BiSbSSe2 in No. 156 | LDA | shear modulus (Hill average): 16.65 GPa | Young's modulus (Hill average): 43.74 GPa | elastic constant C11: 90.17 GPa | elastic constant C12: 30.00 GPa | elastic constant C13: 21.70 GPa
ZrTaAlC in P63mc | WC | density of states within about 0.2 eV of the Fermi level: 0.326 states/eV per atom
Nb2GaC in R3m | r2SCAN+SOC | energy of formation: -0.63 eV per atom
TiTaMnNi in No. 216 | PBEsol+DMFT | calculated band gap: 0.00 eV
Al3InAsSb3 in No. 8 | r2SCAN | volume: 29.0 Å³ per atom
InGaAl2P2Sb2 in No. 3, (001) plane strained biaxially by -1.2% | HSE06 | lowest optical phonon at the zone centre (negative if imaginary): 60.75 cm⁻¹
InTaF6 in No. 225 | r2SCAN | static permittivity: 9.0
BaNiO3 in P63mc, +0.8% uniaxial strain along [1-100] | MACE-MPA-0 (machine-learned potential) | energy relative to the unstrained cell: 0.394 meV/atom | uniaxial stress, positive in tension: 1.221 GPa